Calculated properties

compound; space group; case; theory; remark; result
trigonal BaMgAu2Zn2; P-3m1; (10-10) facet, 3.9 Å slab; optB88-vdW; doubtful; D(E) averaged from about 0.2 eV below to about 0.2 eV above EF 0.311 states/eV per atom
Zr3Co2Ga4; C2/m; -; DFT (PBEsol); -; "D(E) averaged from about 0.2 eV below to about 0.2 eV above EF 0.649 states/eV per atom; shear modulus (VRH average) 71.05 GPa; aggregate Young's modulus Y (VRH) 181.9 GPa; Poisson's ratio (Voigt–Reuss–Hill average) 0.280; isotropic aggregate VP 5.508 km s⁻¹; isotropic aggregate VS 3.043 km s⁻¹"
Hf2TiIrO8; Cmm2; (010) surface, 10.1 Å film; r2SCAN meta-GGA; -; "D(E) averaged from about 0.2 eV below to about 0.2 eV above EF 0.172 states/eV per atom; DOS spin polarization near EF -97.07 %; max. atomic spin moment ms 0.685 Bohr magnetons"
hexagonal Pd6Ge2As; P-62m; -; HSE06 hybrid DFT; -; D(E) averaged from about 0.2 eV below to about 0.2 eV above EF 0.151 states/eV per atom